r²SCAN+rVV10 gives a rhombohedral HfO2 (111) slab model (space group R3, No. 146, 5 cation layers, no substrate) (indexed on a 5.1 × 5.1 × 5.1 Å cell, with 4 H2O taken up on each face per 44 Å² cell, faces named by its polarization as cut) (remark: not checked against measurements; the film left that phase as it relaxed, and what it became depends on the search) a mean bond length of O bound to 3 cations (at the polarization's positive face) of 2.08 Å, a mean Bader charge of O bound to 3 cations (at the polarization's positive face) of -1.30 e, a mean bond length of O bound to 4 cations (at the polarization's positive face) of 2.22 Å, a mean Bader charge of O bound to 4 cations (at the polarization's positive face) of -1.35 e, a mean bond length of OH bound to 1 cation (at the polarization's positive face) of 2.06 Å and a mean Bader charge of OH bound to 1 cation (at the polarization's positive face) of -0.68 e.